Compound  Symmetry  Case  Theory  Energy relative to the P-6m2 order with 40% unlike pairs [meV/atom]
Ga2TaNbN4  P3m1  P3m1 order with 20% unlike pairs  DFT-PBE  33.83